First-principles data

| Compound | Symmetry | experimental value | Theory | Result |
|---|---|---|---|---|
| Mn2BiTe | P-6m2 | - | r2SCAN | crystallographic density Dx 7.55 g/cc; energy relative to the most stable decomposition products 99 meV per atom; cohesive energy 2.98 eV per atom; DOS at the Fermi level 0.26 per eV per atom |
| Al3 Mg1 Si5 | P-43m | - | r2SCAN | crystallographic density Dx 2.15 g/cc; energy relative to the most stable decomposition products 211 meV per atom; cohesive energy 3.80 eV per atom; DOS at the Fermi level 0.42 per eV per atom |
| S3 Sc2 | Immm | S3 Sc2 (Fddd): cohesive energy = 5.71 eV per atom (heats of formation); S3 Sc2 (orthorhombic, Fddd): density = 2.96 g/cm³ (powder, x-ray diffraction) | r2SCAN | crystallographic density Dx 2.86 g/cc; energy relative to the most stable decomposition products 16 meV per atom; cohesive energy 5.57 eV per atom |
| Pd2TeSe2 | R-3m | - | rev-vdW-DF2 | crystallographic density Dx 7.87 g/cc; energy relative to the most stable decomposition products 53 meV per atom; DOS at the Fermi level 0.39 per eV per atom |
| Ti3O4 | Cmc21 | - | r2SCAN+U | crystallographic density Dx 4.77 g/cc; energy relative to the most stable decomposition products 7 meV per atom |
| Al1 Ga1 Se3 | R3m | - | r2SCAN+rVV10 | crystallographic density Dx 4.83 g/cc; energy relative to the most stable decomposition products 13 meV per atom; cohesive energy 3.81 eV per atom |
| Ga2 Se5 | Pnn2 | - | r2SCAN+rVV10 | crystallographic density Dx 4.97 g/cc; energy relative to the most stable decomposition products 20 meV per atom; cohesive energy 3.27 eV per atom |
| Zr4N5 | C2/m | - | PBEsol | crystallographic density Dx 6.20 g/cc; energy relative to the most stable decomposition products 0 meV per atom; DOS at the Fermi level 0.21 per eV per atom |